Calculated properties

Crystal	Case	Method	Remark	Result
gas-phase reaction LaF3 + NH3 → LaF2(NH2) + HF	-	ωB97M-V//PBE0-D3(BJ)	not checked against measurements	ΔrH(298 K) 140.5 kJ/mol; free energy change ΔG for the reaction at 298 K, 1 bar 139 kJ/mol; free energy change ΔG for the reaction at 500 K, 1 bar 137 kJ/mol; free energy change ΔG for the reaction at 700 K, 1 bar 135 kJ/mol
TiN (100), bare	reaction RuO4 → RuO4* (between the inhibitors) at a full inhibitor layer of benzotriazole (bound by benzotriazole → C6H4N3* + ½ H2; 5.0 per nm²), 1.78 nm² cell, gas at 10 Pa	transition-state theory on r2SCAN+rVV10	not checked against measurements; from a constrained structure, not a true saddle; the adsorbed precursor is ionized, so this holds only at about one per cell; the top may be a constrained point on the way into the layer; with estimated vibrations	log10(net TOF / s⁻¹) at 150 °C, without competing reactions -24.8; log10(net TOF / s⁻¹) at 250 °C, without competing reactions -20.0; log10(net TOF / s⁻¹) at 350 °C, without competing reactions -16.6
amorphous InGaZnO_x (In/Ga/Zn molar ratio 5/1/3)	O atom (bonded to 2 In, 1 Ga and 1 Zn; 3.39 Å from the defect) at interstitial H (charge -1; as a hydroxyl; nearest metals Zn at 2.4 Å, In at 2.6 Å, In at 2.7 Å, In at 2.7 Å and In at 2.8 Å)	HSE06 on r2SCAN geometries	such values missed their lab check; a learned potential made the glass; it may ionize in a larger cell; metals trap two of the electrons, and in HSE06 such forms are almost never as stable as charge +1	¹⁷O QCC (C_Q) 0.72 MHz
α-quartz SiO2	H–vacancy defect pair (H(i)–V(Si)), charge 0, spin 1/2, about C1 symmetry, nucleus: Si with 4 O at 1.60 to 1.61 Å, 4.09 Å from the atom with the most spin	DD-PBE0 on HSE06 geometries	the isotropic part lacks core polarization	isotropic part of the ²⁹Si hyperfine tensor -0.24 MHz; anisotropic ²⁹Si hyperfine constant b (A∥ = a + 2b) -0.24 MHz
a-InZnO (In:Zn = 1:3)	Zn atom (bonded to 4 O at 1.94 to 1.98 Å), defect-free, quenched sample 1	HSE06 on r2SCAN geometries	such values missed their lab check; a learned potential made the glass	⁶⁷Zn quadrupolar coupling constant C_Q -11.3 MHz
a-GaZnO (Ga:Zn = 5:1)	H atom (neighbours Ga at 1.61 Å (which has 3 O), Zn at 1.85 Å (4 O); nearest O at 2.41 and 2.73 Å) at an O vacancy holding one H (charge 0; as H on metal; the missing O was bonded to 2 Ga and 1 Zn; nearest metals Ga at 1.6 Å, Ga at 1.8 Å, Zn at 2.2 Å, Ga at 2.9 Å and Ga at 3.1 Å)	LAK on r2SCAN geometries	not checked against measurements; a learned potential made the glass; it may ionize in a larger cell; this form is never the stable one in HSE06	isotropic hyperfine constant A_iso of ¹H 208 MHz; ¹H hyperfine coupling tensor principal component (smallest in magnitude) 202 MHz; middle eigenvalue of the ¹H hyperfine matrix (ordered by magnitude) 206 MHz; A_max(¹H) (hyperfine principal value of largest magnitude) 215 MHz
amorphous InGaZnO_x (In/Ga/Zn molar ratio 2/1/2)	Zn atom (neighbours O at 1.97, 1.99 and 1.99 Å; H at 1.86 Å; nearest metal Ga at 2.57 Å; 1.86 Å from the defect) at an O vacancy holding one H (charge 0; as H on metal; the missing O was bonded to 2 In and 2 Zn; nearest metals Zn at 1.9 Å, In at 2.1 Å, In at 2.3 Å, Zn at 2.4 Å and Ga at 2.7 Å)	HSE06 on r2SCAN geometries	a learned potential made the glass; it may ionize in a larger cell; this form is never the stable one in HSE06	s-projected atomic spin population (PAW sphere) 0.008 electrons; atomic p spin population (PAW sphere) 0.027 electrons; atomic d spin population ρ_d within the PAW radius 0.025 electrons
conversion of 2 Ru(CO)5 and 9 SiH2Cl2 gas molecules into one formula unit of solid Ru2Si3 plus 6 SiHCl3, 10 CO and 6 H2 in the gas phase	-	CCSD(T) with measured sublimation enthalpies and rev-vdW-DF2's formation energy of the solid	-	heat of reaction at 298 K (ΔH) -0.42 eV
HF on 1 ML fcc-site H preadsorbed on Ru(0001)	coverage 0.99 per nm², intact	rev-vdW-DF2	not checked against measurements	adsorbate binding energy E_b (more negative = stronger binding) -0.13 eV
gas-phase dissociation TeMe(SMe)⁻ → Te(SMe) + CH3⁻	-	ωB97M-V//ωB97X-D3(BJ)	not checked against measurements	fragmentation energy at 0 K 2.68 eV
the gas-phase ion-pair formation e⁻ + P(O)H → PH⁺ + O⁻ + e⁻	-	PBE0-D3(BJ)//ωB97X-D3(BJ)	not checked against measurements	thermochemical reaction threshold ΔE(0 K) 14.46 eV
the gas-phase reaction Nb(NtBu)(OMe)3 → Nb(NtBu)(OMe)2 + OMe	-	a collision-limit estimate on PBE0-D3(BJ)	not checked against measurements	upper-bound log10 k(p→∞) at 200 °C, with k in s⁻¹ -26.7; upper-bound log10 k(p→∞) at 300 °C, with k in s⁻¹ -18.5; upper-bound log10 k(p→∞) at 400 °C, with k in s⁻¹ -12.8